Q: What does rVV10 give for C22H10Cl4N2 (P-1) (at 1.5 GPa) (remark: doubtful)?
A: The hole effective mass mh* harmonically averaged over directions is 1.804 m_0.

Task: estimate the N12 result for 8H-ZnS.
Answer: hole effective mass mh* harmonically averaged over directions 0.454 m_0
In the lab, ZnS (phase not stated) shows a hole mass of 0.58 m_e.

Q: What does sX-LDA give for NaCl-type BaO (+3% shear strain between [001] and [110]) (remark: doubtful)?
A: The hole effective mass mh* harmonically averaged over directions is 0.909 m_0.

Q: What does TASK give for C6H3Cl3 (C2/c)?
A: The hole effective mass mh* harmonically averaged over directions is 2.474 m_0.

Task: estimate the mTASK result for Tl2SnSeTe (P2_1/m).
Answer: hole effective mass mh* harmonically averaged over directions 0.277 m_0

Q: What does r2SCAN+D3(BJ) give for RbH2I (Pmmn) (remark: doubtful: it relaxed to a cell whose proportions differ from the given one's by over 8%)?
A: The hole effective mass mh* harmonically averaged over directions is 1.844 m_0.

Task: estimate the GGA-PBEsol result for GeZr3O8 (P-4m2).
Answer: hole effective mass mh* harmonically averaged over directions 1.280 m_0

Q: What does r2SCAN+rVV10 give for ordered SrTa0.5Nb0.5NO2 (P4cc) (at 5 GPa) (remark: doubtful)?
A: The hole effective mass mh* harmonically averaged over directions is 0.502 m_0.

Q: What does r²SCAN give for CaK2Se2 (P-3m1) (remark: doubtful)?
A: The hole effective mass mh* harmonically averaged over directions is 2.561 m_0.

Q: What does PBEsol+D3 give for AgBi2S3F (P2_1/m) (remark: doubtful)?
A: The hole effective mass mh* harmonically averaged over directions is 0.501 m_0.

Task: estimate the r2SCAN+rVV10 result for C18H4F4N4S4 (P-1) (at 3 GPa).
Answer: hole effective mass mh* harmonically averaged over directions 1.252 m_0

Q: What does mTASK give for CsBe4As3 (P4/mmm)?
A: The hole effective mass mh* harmonically averaged over directions is 0.337 m_0.